First-principles data

Formula & Symmetry & Method & Remark & Energy of mixing from Rb2CaCl2I2 and Rb2CaBr2I2 in the I4/mmm structure [meV/atom] \\
\hline
Rb2CaBrClI2 & Immm, orthorhombic & GGA-PBEsol & doubtful: the cell and its end members may not have kept one structure & 0.805 \\